DFT results

Within MACE-MPA-0+D3(BJ) (machine-learned potential), O incorporated on the N sublattice (O_N) (next to 4 Ga) in ordered Ga0.8Al0.2N in Imm2 (1 of 25 replaced) is found to have a ΔE_sub of -2.05 eV.
Within DFT (PBEsol), Cr incorporated on the Si sublattice (Cr_Si) in ilmenite-type zinc metasilicate (1 of 8 replaced) is found to have a ΔE_sub of 3.07 eV.
N substituting for O (site 1 of 3) in GeGa2O4 in Ama2 (1 in 24) was studied in DFT (PBEsol), where its ΔE_sub equals 4.27 eV.
Br incorporated on the Si sublattice (Br_Si) in hexagonal molybdenum disilicide (1 of 18 replaced) was studied in rev-vdW-DF2 (remark: doubtful: it includes the strain energy of another functional's geometry), where its ΔE_sub equals 4.60 eV.